Computed values

Task: estimate the MACE-MPA-0 (machine-learned potential) result for Ni3Cu3Sn2 (Pm).
Answer: formation energy -0.09 eV/atom

Q: What does DFT-PBE give for ScNbS₂Se₂ (P3m1, #156) (remark: doubtful: it includes the strain energy of another functional's geometry)?
A: The formation energy is -1.00 eV/atom.

Task: estimate the DFT-PBE result for InGa5P3As3 (P3m1).
Answer: formation energy -0.34 eV/atom

Task: estimate the DFT-PBEsol result for Ge₂BiSbTe₅ (P1, #1) (ordering with P1 symmetry, 56% of pairs unlike).
Answer: formation energy -0.08 eV/atom

Task: estimate the SevenNet-0 (machine-learned potential) result for Si₂N₂O (Cmc2₁, #36).
Answer: formation energy -1.69 eV/atom
In experiments on Si2N2O (Cmc21), the formation enthalpy is -925 kJ/mol, or -1.917 eV/atom (sinoite, 298.15 K).

Q: What does LAK give for GeTaCSn (Pmm2, #25) (remark: doubtful: it includes the strain energy of another functional's geometry)?
A: The formation energy is 0.59 eV/atom.

Q: What does DFT-PBE give for HfSi₂Ge₃ (Cm, #8)?
A: The formation energy is 0.14 eV/atom.

Q: What does DFT-PBE give for Na₂TaNbO₆ (R3, #146)?
A: The formation energy is -2.60 eV/atom.

Task: estimate the DFT (LDA) result for NbOTe (Cmmm) (remark: doubtful: it includes the strain energy of another functional's geometry).
Answer: formation energy -1.44 eV/atom

Q: What does DFT-PBE give for Ti₃Hf₂Nb₃Si₈ (Pmm2, #25)?
A: The formation energy is -0.43 eV/atom.

Task: estimate the MACE-MPA-0+D3(BJ) (machine-learned potential) result for ZnO (P6₃/mmc, #194).
Answer: formation energy -1.29 eV/atom
In the lab, ZnO (zincite, P63mc) shows a formation enthalpy of -83.7 kcal/mol (298 K).

Task: estimate the PET-OMat-S (machine-learned potential) result for Lu₃Mn₃Ga₂Si (P6̄, #174).
Answer: formation energy -0.39 eV/atom

Task: estimate the SCAN result for Sn₃As₄ (P6₃/m, #176) (remark: doubtful: it includes the strain energy of another functional's geometry).
Answer: formation energy 0.20 eV/atom

Q: What does PBE+D3(BJ) give for Mo3TaS8 (P-6m2)?
A: The formation energy is -1.05 eV/atom.

Task: estimate the DFT-r2SCAN result for Mo₂WN₃ (P6̄m2, #187).
Answer: formation energy -0.37 eV/atom

Task: estimate the MACE-MPA-0 (machine-learned potential) result for ScYAl₂O₆ (Fm3̄m, #225).
Answer: formation energy -3.17 eV/atom

Task: estimate the PBE+U result for FeOF (P4₂/m, #84).
Answer: formation energy -2.13 eV/atom

Task: estimate the DFT-PBE result for SbPO₅ (Cc, #9).
Answer: formation energy -1.37 eV/atom

Task: estimate the SevenNet-l3i5 (machine-learned potential) result for TiWCoAl₅ (P4/mmm, #123).
Answer: formation energy -0.24 eV/atom

Q: What does DFT-r2SCAN give for In2AsSb (P-4m2)?
A: The formation energy is 0.00 eV/atom.

Task: estimate the DFT (LDA) result for Mg₃SnO₄ (Cm, #8).
Answer: formation energy -2.61 eV/atom

Q: What does PET-OMat-S+D3(BJ) (machine-learned potential) give for ordered SnS₁.₆Se₀.₄ (P3̄m1, #164)?
A: The formation energy is -0.50 eV/atom.

Task: estimate the PET-MAD-S 1.6 (machine-learned potential) result for Cu₃TaAs₂I₂ (Cmm2, #35).
Answer: formation energy -0.15 eV/atom

Task: estimate the DFT-PBEsol result for CdZnTiSe₄ (I4̄, #82).
Answer: formation energy -0.67 eV/atom